First-principles data

Formula  Symmetry  Case  Method  Remark  Result
3C-SiC  F-43m  Fe on Si's site, net spin 2 μB at charge +2 and 1 μB at charge +1  DFT-r2SCAN  the spin is unsure; one charge would lose its carrier to a band; such values missed their lab check  emission width at 0 K (electron capture at charge +2) 0.29 eV
wurtzite GaN  P63mc  Mg on Ga's site next to a vacancy of Ga, net spin 2 μB at charge +2 and 1 μB at charge +1  DD-r2SCAN  the same atoms are lower as another defect; such values missed their lab check  emission width at 0 K (electron capture at charge +2) 0.39 eV
monoclinic hafnium(IV) oxide  -  W_i center, net spin 0 μB at charge +6 and 1 μB at charge +5  DFT-r2SCAN  an unsure charge correction; such values missed their lab check  emission width at 0 K (electron capture at charge +6) 0.49 eV
rutile TiO2  P42/mnm  Ru on Ti's site, net spin 3 μB at charge +1 and 2 μB at charge 0, in a metastable form at charge +1  HISS  depends on the cell's size; such values missed their lab check  emission width at 0 K (electron capture at charge +1) 0.60 eV
rutile tin(IV) oxide  -  Mg_Sn center, net spin 2 μB at charge 0 and 1 μB at charge -1  DD-r2SCAN  such values missed their lab check  emission width at 0 K (electron capture at charge 0) 0.55 eV
cubic cadmium(II) telluride  -  Ru_Cd center, net spin 0 μB at charge +2 and 1 μB at charge +1  HISS  such values missed their lab check  emission width at 0 K (electron capture at charge +2) 0.13 eV
bixbyite yttrium sesquioxide  -  Ge_Y center, on the Y site with 6 O neighbours at a mean 2.28 Å, net spin 1 μB at charge 0 and 0 μB at charge -1  DFT-r2SCAN  one charge is never the lowest (negative U); one vibration describes it poorly; the host also self-traps holes; such values missed their lab check  emission width at 0 K (hole capture at charge -1) 0.38 eV
ordered Hf0.5Zr0.5O2  Pc  C_O center, on the O site with 2 Hf + 2 Zr neighbours at a mean 2.19 Å, net spin 0 μB at charge +2 and 1 μB at charge +1, in a metastable form at charge +1  HISS  it has rearranged away from the named sites; one charge is never the lowest (negative U); the host also self-traps holes; such values missed their lab check  emission width at 0 K (hole capture at charge +1) 0.51 eV
C  Fd-3m  interstitial C next to interstitial H, net spin 1 μB at charge 0 and 0 μB at charge -1  DD-r2SCAN  such values missed their lab check  emission width at 0 K (electron capture at charge 0) 0.18 eV; emission width at 0 K (hole capture at charge -1) 0.19 eV
cubic magnesium monoxide (MgO)  Fm-3m  Pd_Mg center, net spin 1 μB at charge +1 and 2 μB at charge 0  HISS  such values missed their lab check  emission width at 0 K (electron capture at charge +1) 0.87 eV; emission width at 0 K (hole capture at charge 0) 0.75 eV
hexagonal lanthanum sesquioxide  -  Ni_La center, net spin 2 μB at charge -1 and 1 μB at charge -2, in a metastable form at charge -1  HISS  it has rearranged away from the named sites; the host also self-traps holes; such values missed their lab check  emission width at 0 K (hole capture at charge -2) 0.50 eV
beta-trisilicon tetranitride  P63/m  C_Si-C_Si associate, net spin 0 μB at charge 0 and 1 μB at charge -1, in a metastable form at charge 0  DFT-r2SCAN  one charge is never the lowest (negative U); the pair isn't bound at some charges; such values missed their lab check  emission width at 0 K (electron capture at charge 0) 0.61 eV; emission width at 0 K (hole capture at charge -1) 0.65 eV
c-elemental silicon  -  C_i-N_i associate, net spin 1 μB at charge 0 and 0 μB at charge -1  DFT-r2SCAN  such values missed their lab check  emission width at 0 K (hole capture at charge -1) 0.12 eV